Within DFT (PBEsol), a (100) slab of Cd$_{4}$ZnS$_{3}$Se$_{2}$ (space group Imm2, orthorhombic) (4.1-Å-thick slab) is found to have a conduction band minimum below the vacuum level of 3.80 eV.

Within HSE06 hybrid DFT, a (010) slab of TiGeO$_{4}$ (space group Cmmm, orthorhombic) (16.3-Å-thick slab) is found to have a conduction band minimum below the vacuum level of 6.12 eV.